AgPdO₂ [#12] by r²SCAN -> m_e* (DOS) 0.52 mₑ, conduction band effective density of states N_c at room temperature 9.5e+18 per cm³, energy difference between the first and second conduction bands 1.79 eV, hole eff. mass 2.0 mₑ, effective hole mass for density of states calculations 3.6 mₑ, VB effective density of states at room temperature 1.7e+20 per cm³